crystal  method  energy from the start [eV]
Si: the Si(001) surface with 2 Ge, 1 Si and 2 H added, structure e0fc2a  Ours   (PBEsol)  -0.60